Computed values

| crystal | symmetry | system | experiment | method | result |
|---|---|---|---|---|---|
| TiPtS$_2$Se$_2$ | P$\bar{3}$m1 | - | - | r²SCAN+D3(BJ) | N(E) within ~0.2 eV of E$_F$ 0.250 states/eV per atom |
| Ag2CdPbS2Se2 | Fmm2 | +2.4% shear strain between [100] and [010] | - | r²SCAN | N(E) within ~0.2 eV of E$_F$ 0.090 states/eV per atom; energy relative to the unstrained structure 0.297 meV per atom; shear stress σ$_s$ 0.147 GPa |
| IrNiIn$_4$ | P4/mmm | lattice fixed to that of IrNiSn$_4$ | - | r²SCAN | N(E) within ~0.2 eV of E$_F$ 0.455 states/eV per atom |
| Ti$_2$Co | I4/mcm | lattice fixed to that of Zr$_2$Co | - | BEEF-vdW | N(E) within ~0.2 eV of E$_F$ 1.549 states/eV per atom |
| ScPtZn$_2$ | Fm$\bar{3}$m | - | - | vdW-DF3-opt1 | N(E) within ~0.2 eV of E$_F$ 0.362 states/eV per atom; ⟨v$_F$⟩ 6.483 10⁵ m/s |
| CaFeCoP$_2$ | I$\bar{4}$m2 | - | - | HSE12s | N(E) within ~0.2 eV of E$_F$ 0.222 states/eV per atom |
| TaV$_5$C$_3$ | R3 | - | - | r²SCAN | N(E) within ~0.2 eV of E$_F$ 0.381 states/eV per atom |
| SnSiC | P$\bar{3}$m1 | -1.5% strain applied along the [1$\bar{1}$00] axis | - | revTPSS | N(E) within ~0.2 eV of E$_F$ 0.138 states/eV per atom |
| Zr5Co | P4/mmm | - | - | WC | N(E) within ~0.2 eV of E$_F$ 1.096 states/eV per atom |
| ZrAgSi | P$\bar{6}$m2 | - | - | LDA (VWN) | N(E) within ~0.2 eV of E$_F$ 0.527 states/eV per atom; ⟨v$_F$⟩ 2.785 10⁵ m/s |
| Zn$_2$GaAl$_2$ | P2/m | - | - | r²SCAN | N(E) within ~0.2 eV of E$_F$ 0.309 states/eV per atom; direction-averaged Drude plasma frequency 10.14 eV; ρ$_{0λ}$ averaged over transport directions 6.954 10⁻¹⁶ Ω m² |
| L12 Ni3Fe | Pm-3m | - | ordered moment 3.1 μB (single crystal, for Fe, 300 K, atomically ordered, neutron scattering) | PBEsol | N(E) within ~0.2 eV of E$_F$ 0.742 states/eV per atom; ⟨v$_F$⟩ 2.972 10⁵ m/s; spin polarisation of the electronic states near the Fermi level -57.50 %; highest spin magnetic moment among all atomic sites 2.870 μB |